Computed values

At the HISS level, a neutral missing platinum atom (v_Pt) (next to 3 Ni and 9 Pt) in Pt3Ni (space group #187) (supercell size: 36 atoms) (remark: doubtful) shows a net spin moment of the cell of 19.39 μB.
At the r2SCAN+D4 level, a neutral missing aluminum atom (v_Al) (next to 3 As and 1 Sb) in Al3AsSb2 (space group #186) (supercell size: 48 atoms) (remark: doubtful: the moment doesn't fit the electron count, so bands are partly filled on this k-mesh) shows a net spin moment of the cell of 1.533 μB and a largest spin moment on one atom of 0.272 μB.
At the DFT (PBEsol) level, a neutral missing rubidium atom (v_Rb) in Rb2LiTiCl6 (space group #164) (supercell size: 30 atoms) shows a net spin moment of the cell of 2 μB and a largest spin moment on one atom of 0.559 μB.
At the DFT (LDA) level, a substitutional bromine impurity at the sulfur site (Br_S) (site 5 of 6) in anorpiment (As2S3) (space group #2) (1-in-24 replacement) shows a net spin moment of the cell of 1 μB and a largest spin moment on one atom of 0.576 μB.
According to DFT (r2SCAN), a substitutional fluorine impurity at the sulfur site (F_S) (next to 3 Mg and 1 Zn) in ordered Mg0.4Zn0.6S (space group #44) (1-in-15 replacement) has a net spin moment of the cell of 1 μB and a largest spin moment on one atom of 0.160 μB.
According to r2SCAN+D3(BJ), a substitutional calcium impurity at the magnesium site (Ca_Mg) (site 1 of 2) in Mg3VO4 (space group #65) (1-in-12 replacement) has a net spin moment of the cell of 0.000 μB and a largest spin moment on one atom of 2.337 μB.
At the DFT (PBEsol) level, neutral zinc on the sulfur site (Zn_S) in Be2Zn3SSe4 (space group #119) (supercell size: 50 atoms) shows a net spin moment of the cell of 2 μB and a largest spin moment on one atom of 0.212 μB.
According to BLYP, a neutral missing chlorine atom (v_Cl) in BaPbCl4 (space group #123) (supercell size: 24 atoms) (remark: doubtful: this method may have relaxed the cell to another structure than the given one) has a net spin moment of the cell of 0.000 μB and a largest spin moment on one atom of 0.000 μB.
At the TASK level, a substitutional magnesium impurity at the aluminum site (Mg_Al) (site 1 of 2) in Ga3Al2N4P (space group #8) (1-in-6 replacement) (remark: doubtful) shows a net spin moment of the cell of 0.040 μB and a largest spin moment on one atom of 0.015 μB.
According to PBEsol+SOC, Re substituting for Ti in tetragonal SrTiO3 (space group I4/mcm) (1 in 8) (remark: doubtful: the moment doesn't fit the electron count, so bands are partly filled on this k-mesh) has a net spin moment of the cell of 2.538 μB, a largest spin moment on one atom of 1.498 μB and a largest orbital moment on one atom, in size of 0.143 μB.
At the DFT (PBEsol) level, a substitutional carbon impurity at the nitrogen site (C_N) (site 3 of 4) in ordered Sc0.75In0.25N (space group #65) (1-in-16 replacement) (remark: doubtful) shows a net spin moment of the cell of 0.355 μB and a largest spin moment on one atom of 0.138 μB.
At the SCAN+rVV10 level, selenium on a lattice site (Se_I) (site 2 of 2) in I (space group #63) (1-in-32 replacement) shows a net spin moment of the cell of 0.999 μB and a largest spin moment on one atom of 0.362 μB.
According to hybrid DFT (HSE06), a neutral missing tin atom (v_Sn) in MnSnSe4 (space group #12) (supercell size: 36 atoms) has a net spin moment of the cell of 14 μB and a largest spin moment on one atom of 3.814 μB.
At the DFT (r2SCAN) level, a neutral strontium interstitial (Sr_i) in Sr3Gd4O9 (space group #146) (supercell size: 32 atoms) shows a net spin moment of the cell of 58 μB and a largest spin moment on one atom of 6.977 μB.
According to DFT (r2SCAN), a substitutional mercury impurity at the indium site (Hg_In) (site 2 of 4) in ordered In0.8Al0.2P0.4As0.6 (space group #8) (1-in-12 replacement) (remark: doubtful: the moment doesn't fit the electron count, so bands are partly filled on this k-mesh) has a net spin moment of the cell of 0.545 μB and a largest spin moment on one atom of 0.051 μB.
According to DFT (r2SCAN), a neutral missing cesium atom (v_Cs) (6-fold site) in Cs3CoH6 (space group #225) (supercell size: 30 atoms) (remark: doubtful: two programs disagree under PBEsol) has a net spin moment of the cell of 1 μB.
At the DFT (r2SCAN) level, a substitutional niobium impurity at the cadmium site (Nb_Cd) in CdAs2 (space group #98) (1-in-8 replacement) shows a net spin moment of the cell of 1.003 μB and a largest spin moment on one atom of 0.769 μB.
At the rev-vdW-DF2 level, neutral lithium on the cadmium site (Li_Cd) in LiCdBO3 (space group #174) (supercell size: 36 atoms) (remark: doubtful) shows a net spin moment of the cell of 0.334 μB and a largest spin moment on one atom of 0.057 μB.
According to DFT (r2SCAN), a neutral oxygen interstitial (O_i) in NaSrRhF6 (space group #149) (supercell size: 27 atoms) has a net spin moment of the cell of 2 μB and a largest spin moment on one atom of 0.785 μB.
At the vdW-DF-cx level, a substitutional bismuth impurity at the hafnium site (Bi_Hf) in HfPt2S6 (space group #148) (1-in-4 replacement) (remark: doubtful: the moment doesn't fit the electron count, so bands are partly filled on this k-mesh) shows a net spin moment of the cell of 0.673 μB and a largest spin moment on one atom of 0.052 μB.
At the DFT (r2SCAN) level, a neutral manganese interstitial (Mn_i) in stannite-type CuMn2InSe4 (supercell size: 32 atoms) shows a net spin moment of the cell of 5 μB and a largest spin moment on one atom of 4.365 μB.
At the PBEsol+D3(BJ) level, a neutral missing iodine atom (v_I) (next to 1 Cl and 1 I) in ICl (space group #8) (supercell size: 32 atoms) shows a net spin moment of the cell of 0.993 μB and a largest spin moment on one atom of 0.126 μB.
At the r2SCAN+D3(BJ)-ATM level, a neutral missing gallium atom (v_Ga) (site 2 of 2) in CdGa4O7 (space group #15) (supercell size: 24 atoms) shows a net spin moment of the cell of 3 μB and a largest spin moment on one atom of 0.789 μB.
At the DFT (LDA) level, a neutral missing carbon atom (v_C) (2-fold site) in H8CdC4N6S4 (space group #2) (supercell size: 46 atoms) shows a net spin moment of the cell of 2 μB and a largest spin moment on one atom of 0.905 μB.